When a free-standing (011) film of 8 cation layers cut from polar orthorhombic (Pca21) Hf0.5Zr0.5O2 (polar axis c, Hf and Zr in alternate planes, at -3% biaxial strain, bare) is calculated with r²SCAN+rVV10 (remark: not checked against measurements; it may have no barrier to the lower form; only metastable), the average bond length of 2-fold coordinated O at the negative polar surface is 1.99 angstrom, the mean Bader charge on O atoms coordinated to 2 cations on the negatively poled surface is -1.24 e, the average bond length of 3-fold coordinated O at the negative polar surface is 2.09 angstrom and the mean Bader charge on O atoms coordinated to 3 cations on the negatively poled surface is -1.30 e.

When an isolated SnO2(100) slab of 3 cation planes built from the α-PbO2-like Pbcn phase (bare slab, Miller indices for a 4.7 × 5.7 × 5.2 Å cell) is calculated with r²SCAN+rVV10 (remark: not checked against measurements), the mean surface M–(μ_2-O) bond distance is 1.98 angstrom, the average net atomic charge (Bader) of surface oxygen with 2 cation neighbors is -1.15 e, the mean surface M–(μ_3-O) bond distance is 2.06 angstrom and the average net atomic charge (Bader) of surface oxygen with 3 cation neighbors is -1.29 e.

We ran r²SCAN+rVV10 on an isolated TiO2(100) slab of 6 cation planes built from the α-PbO2-like Pbcn phase (indexed with a = 4.5 Å, b = 5.5 Å, c = 4.9 Å, coverage of 1 H2O per 27 Å² on each surface) (remark: not checked against measurements) and found that its mean surface M–(μ_2-O) bond distance is 1.83 angstrom, its average net atomic charge (Bader) of surface oxygen with 2 cation neighbors is -1.05 e, its mean surface M–(μ_3-O) bond distance is 1.97 angstrom, its average net atomic charge (Bader) of surface oxygen with 3 cation neighbors is -1.17 e, its mean surface M–(μ_1-OH) distance is 1.85 angstrom and its average q_Bader of surface OH bound to 1 cation is -0.57 e.

When a freestanding Al2O3 thin film with (010) surfaces and 10 cation layers derived from the bulk θ structure (C2/m) (indexed with a = 11.8 Å, b = 2.9 Å, c = 5.6 Å, coverage of 3 H2O per 64 Å² on each surface) is calculated with r²SCAN+rVV10 (remark: not checked against measurements), the mean surface M–(μ_2-O) bond distance is 1.76 angstrom, the average net atomic charge (Bader) of surface oxygen with 2 cation neighbors is -1.61 e, the mean surface M–(μ_3-O) bond distance is 1.83 angstrom, the average net atomic charge (Bader) of surface oxygen with 3 cation neighbors is -1.65 e, the mean surface M–(μ_1-OH) distance is 1.73 angstrom and the average q_Bader of surface OH bound to 1 cation is -0.81 e.